With DFT (r2SCAN), we obtain for SrZn2WN4 [I-42m] a n_o of 2.536 and a n_c of 2.587.
With DFT (r2SCAN), we obtain for cubic Laves phase YNi2 a F_vib(50 K) of 29 meV per atom, a F_vib(100 K) of 26 meV per atom, a F_vib(200 K) of 7 meV per atom, a F_vib(298 K) of -22 meV per atom, a F_vib(600 K) of -156 meV per atom and a F_vib(1000 K) of -394 meV per atom.
Calculations on RuN2 [Pnnm] with DFT (r2SCAN) yield a ħω_ph at 50% of cumulative ρ(77 K) of 20 meV.
With DFT (r2SCAN), we obtain for CaGa2O4 [Pna2_1] (remark: signs depend on the cell's orientation) a piezoelectric modulus d15 of 10.6 pC/N, a piezoelectric modulus d24 of 7.2 pC/N, a piezoelectric modulus d31 of -2.4 pC/N, a piezoelectric modulus d32 of 1.0 pC/N and a piezoelectric modulus d33 of 5.4 pC/N.